Crystal	Space group	Theory	Calculated E_gap [eV]
AuAgBaF₆	C2	HSE06	2.64